Li2Ba2AsBi in Ama2, orthorhombic; PET-OMAD-S (machine-learned potential); atomic volume 29.4 A^3/atom
BaSrRu2O6 in P63/mmc, at 4 GPa; GGA-PBEsol; atomic volume 12.5 A^3/atom